Computed values

At the RPBE//r2SCAN+rVV10 level, the etch step (*NH)SiF2(CH3) + HF(g) + H2O(g) → *NH2 + H2O(g) + SiF3(CH3)(g) (HF breaking the last Si-N back bond, with H2O as the proton's relay) on SiO2(101) surface in the α-cristobalite phase with a silanol number of 4.9 OH/nm² (single silanols) (1.63 nm² cell) (remark: not checked against measurements) shows a co-adsorption energy of both molecules before reaction (negative if bound) of -0.76 eV, a reaction energy (from the separated reactants to the separated products) of -0.85 eV, a reaction energy (from the separated reactants to the separated products, at the best site found) of -0.89 eV, a reaction energy (from the separated reactants to the adsorbed products, before desorption) of -0.91 eV and a desorption energy of both gaseous products of 0.06 eV.
According to r2SCAN+rVV10, the etch step (*N)2(*NH)SiH + HF(g) + NH3(g) → (*N)2SiHF···*NH2 + NH3(g) (HF adding across the Si-N back bond (to *NH), with NH3 as the proton's relay) on β-Si3N4(0001) surface with 6.0 Si-H and 6.0 NH groups per nm² (1.50 nm² cell) (remark: not checked against measurements) has a co-adsorption energy of both molecules before reaction (negative if bound) of -1.21 eV, a reaction energy (from the separated reactants to the separated products) of -0.01 eV, a reaction energy (from the separated reactants to the adsorbed products, before desorption) of -0.27 eV and a desorption energy of the gaseous product of 0.25 eV.